TiN(001)/amorphous HfO$_{2}$/TiN(001) with an excess of 5.2 O atoms nm⁻², Hf atom (bonded to 7 O at 2.07 to 2.48 Å and 1 Cl at 2.76 Å; bonded to the added Cl; 3.4 Å into the amorphous HfO2 from the electrode's outer plane) at Cl on O's site (2.3 Å into the amorphous HfO2 from the electrode's outer plane) in a stack
functional: PBEsol ΔSCF on r2SCAN geometries
remark: atoms' shifts narrowly missed their lab check; one small model of the interface; the stack has a lower, rebuilt form; the oxide's binding energies are probably too high
difference of the Hf 4f binding energy from that of gaseous HfF4 (the solid's counted from the Fermi level, and the gas's from the vacuum level): -8.27 eV